According to r2SCAN+D3(BJ), Zn2Al2S2Se3 [P-3m1] has a ΔEf of -0.92 eV atom⁻¹.
According to PET-OMat-S (machine-learned potential), C1 Si6 Ti10 [P-31m] has a ΔEf of -0.85 eV atom⁻¹.
Experimentally, Cs2SiF6 (Fm-3m) has a formation enthalpy of -2801 kJ/mol (298 K). At the PBEsol level, caesium hexafluorosilicate (Cs2SiF6) [Fm-3m] shows a ΔEf of -3.22 eV atom⁻¹.
At the r2SCAN level, Ba1 Gd2 Te3 [C2/m] shows a ΔEf of -1.72 eV atom⁻¹.
At the SevenNet-l3i5 (machine-learned potential) level, Al2 Cr1 Mn1 Pt4 [P4/mmm] (remark: not the ground state) shows a ΔEf of -0.68 eV atom⁻¹.
At the HSE06 level, As1 Bi1 Cs3 Na2 Rb1 [P3m1] (remark: doubtful: it includes the strain energy of another functional's geometry) shows a ΔEf of -0.38 eV atom⁻¹.
According to SCAN+rVV10, cubic calcium ruthenium trioxide [Pm-3m] has a ΔEf of -2.04 eV atom⁻¹.
According to PBEsol, Co1 Fe1 Se3 [Cmc2_1] has a ΔEf of -0.38 eV atom⁻¹.
At the PBEsol level, Cr2 Ga1 N1 [R3m] shows a ΔEf of -0.41 eV atom⁻¹.
At the TM level, Au5 Os4 [I4/mmm] shows a ΔEf of 0.50 eV atom⁻¹.
According to r2SCAN, Mn4 Pt1 Rh1 [F-43m] (remark: not the ground state) has a ΔEf of 0.17 eV atom⁻¹.
At the PET-OMat-S (machine-learned potential) level, Cs1 Pd1 Rb1 Se2 [C2/m] (36% unlike-species pairs, C2/m ordering) shows a ΔEf of -0.90 eV atom⁻¹.
According to MACE-MPA-0 (machine-learned potential), Co5 Ge6 Pd3 Sn2 Sr4 [Fmm2] has a ΔEf of -0.43 eV atom⁻¹.
According to MACE-MPA-0 (machine-learned potential), Mg5 Zr3 [I4/mmm] has a ΔEf of 0.06 eV atom⁻¹.
At the PBEsol level, Cr3 Ge1 [P6_3/mmc] shows a ΔEf of 0.01 eV atom⁻¹.
At the PET-OMAD-S (machine-learned potential) level, ordered Sc0.75Al0.125Ga0.125N [C2] shows a ΔEf of -1.71 eV atom⁻¹.
As measured, ZnSiP2 (I-42d) has a formation enthalpy of -123.9 kJ/mol. According to PBEsol, chalcopyrite-type zinc silicon phosphide has a ΔEf of -0.31 eV atom⁻¹.
According to HSE06, As2 Ge1 Pb1 [P-4m2] (remark: doubtful: it includes the strain energy of another functional's geometry) has a ΔEf of 0.19 eV atom⁻¹.
At the PET-OMat-S (machine-learned potential) level, ordered Sr0.2Ba0.8Se0.8S0.2 [Immm] shows a ΔEf of -2.05 eV atom⁻¹.
According to r2SCAN, Co1 Ni1 Rh1 Se4 [Cm] has a ΔEf of -0.34 eV atom⁻¹.
According to r2SCAN+rVV10, AlSr2NbO6 [P4/mmm] (P4/mmm order with 67% unlike pairs) (remark: doubtful: it includes the strain energy of another functional's geometry) has a ΔEf of -3.37 eV atom⁻¹.
At the PBEsol level, ordered Ge0.5Sn0.5S0.25Te0.75 [P4/mmm] shows a ΔEf of -0.17 eV atom⁻¹.
According to PET-OMAD-S (machine-learned potential), Ge1 In1 Sc2 Sr1 [I4mm] has a ΔEf of -0.46 eV atom⁻¹.
At the rMS-RPBEl level, Ba1 Bi1 Na1 O6 Ti1 [F-43m] shows a ΔEf of -1.92 eV atom⁻¹.